Simulation summary

Compound	Symmetry	Case	Theory	Remark	Result	measured
rocksalt zirconium carbide	-	Ta-on-Zr substitution, 1 out of 16	DFT-PBE	-	a-axis length 4.685 Å; average nearest-neighbor distance at the 6-coordinate dopant site 2.288 Å; change in average atomic volume -1.035 %	-
TiCrAlC	P3̄m1, trigonal	-	MACE-MPA-0 (machine-learned potential)	-	enthalpy of formation -0.48 eV per atom	-
Ta₅NbN₆	P6̄2m, hexagonal	(101̄0) slab, 4.5 Å slab	DFT-r2SCAN	-	surface energy σ 3.52 J/m²	-
Si₅C	I4̄m2, tetragonal	N-on-C substitution, 1 out of 5	DFT-PBE	-	average DOS within approximately ±0.4 eV of the Fermi level 0.119 states/eV per atom	-
SnSi2	C2/m	-	DFT-HSE06	doubtful: the k-points may have missed a band edge, or a crossing of bands	calculated largest energy gap near the Fermi level 0.829 eV; calculated energy gap between occupied and unoccupied states 0.829 eV	-
B20 ruthenium monosilicide	-	neutral Si antisite on the Ru site, Si-rich environment, 32 atoms per supercell	AM05	doubtful: it includes the strain energy of another functional's geometry	energy of formation 0.34 eV	-
BaSrF₄	R3̄m, rhombohedral	(112̄0) slab, 8.6 Å slab	LDA (VWN)	-	calculated bandgap 5.66 eV	-
barium carbonate (BaCO₃)	R3m, rhombohedral	(112̄0) slab, 8.1 Å slab	DFT (LDA)	-	E_vac − E_VBM 5.36 eV	-
Ge₄S₂SeTe	Cm, monoclinic	(010) slab, 5.9 Å slab	DFT-PBEsol	-	mean nearest-neighbour distance 2.446 Å; height difference between the highest and lowest nuclei in the film 4.191 Å; minimum atomic pair distance r_min 2.213 Å	-
Al₂TaNbO₈	Cm, monoclinic	-	DFT-PBE	doubtful	electron band mass 2.87 m0	-
InGaS₂	R3m, rhombohedral	-	DFT (LDA)	-	enthalpy of formation -0.64 eV per atom	-
RuCoAl2	P4/mmm	(110) surface, 10.3 Å film	DFT-PBE	-	average DOS within approximately ±0.2 eV of the Fermi level 0.791 states/eV per atom	-
ε-tantalum nitride	P6̄2m, hexagonal	(101̄1) slab, 4.9 Å slab	DFT-PBE	doubtful: it includes the strain energy of another functional's geometry	surface energy σ 2.34 J/m²	-
KCaCO₃F	P6̄m2, hexagonal	(112̄0) slab, 5.1 Å slab	PBE+D3(BJ)	-	surface energy σ 0.67 J/m²	-
Ca₃Ag₃As₂P	P31m, trigonal	neutral native Ag interstitial, 27-atom host supercell	DFT-PBEsol	-	largest displacement magnitude among host-lattice atoms 1.071 Å	-
SnGe2S3	P3m1	-	DFT (LDA)	-	calculated bandgap 0.20 eV	-
GaAlNAs	P3m1, trigonal	-	DFT-r2SCAN	-	average DOS within approximately ±0.4 eV of the Fermi level 0.055 states/eV per atom	-
SnGe3Si2N8	Pm	neutral Sn-on-Ge antisite (site 3 of 3), 28-atom cell, from the pure elements	PET-OMat-S (machine-learned potential)	-	energy of formation 1.42 eV	-
C11b Cr₂Al	-	-	DFT-PBE	-	enthalpy of formation -0.09 eV per atom	formation enthalpy = -32.7 kJ/mol (C11)
CaHfSi₂	Amm2, orthorhombic	(010) slab, 8.0 Å slab	rVV10	-	electron work function 3.85 eV	-
orthorhombic nickel germanide	Pnma, orthorhombic	(001) slab, 5.7 Å slab	PET-OMat-S (machine-learned potential)	-	surface energy σ 1.18 J/m²	-
Mg₄SnGe	P4/mmm, tetragonal	N-on-Ge substitution, 1 out of 4	DFT-PBEsol	-	a-axis length 4.621 Å; lattice constant c 6.514 Å; average nearest-neighbor distance at the 8-coordinate dopant site 2.894 Å; change in average atomic volume -0.997 %	-
Nb₂CN	Imm2, orthorhombic	(100) slab, 6.0 Å slab	DFT-PBEsol	-	surface energy σ 3.04 J/m²	-
MgGaAlSe₄	I4̄, tetragonal	neutral native Mg interstitial, 35-atom host supercell	DFT-PBEsol	-	largest displacement magnitude among host-lattice atoms 0.243 Å	-
TaWMoP₃	P3m1, trigonal	neutral Ta antisite on the W site, 24-atom cell, μi = μi(pure element)	SevenNet-l3i5 (machine-learned potential)	-	energy of formation -1.07 eV	-
SnSiGe₂	I4̄2d, tetragonal	(110) slab, slab thickness 8.3 Å, H-passivated	HSE06@PBE	-	E_vac − E_VBM 4.89 eV	-
magnesium tantalate (MgTa₂O₆)	P4₂/mnm, tetragonal	(001) slab, 4.6 Å slab	HSE06@PBE	-	E_vac − E_CBM 4.96 eV	-
Rh₂CdPb₃	Fmm2, orthorhombic	-	DFT-PBEsol	-	average DOS within approximately ±0.2 eV of the Fermi level 0.538 states/eV per atom	-
HfTiO4	C2/m	(001) surface, 7.2 Å film	DFT-PBEsol	-	surface energy σ 0.87 J/m²	-
Pb₂SiGeO₈	Pm, monoclinic	-	r2SCAN+D3(BJ)	-	calculated bandgap 0.75 eV	-
Mg₆S₂Se₃Te	P3m1, trigonal	Br-on-Se substitution (site 1 of 3), 1 out of 12	r2SCAN0	doubtful	net spin magnetisation per cell 0.000 μ_B; max. atomic spin moment ms 0.000 μ_B	-
CoNiSi₄	Pmmn, orthorhombic	neutral Si antisite on the Ni site, 24-atom host supercell	rSCAN	-	average DOS within approximately ±0.4 eV of the Fermi level 0.261 states/eV per atom	-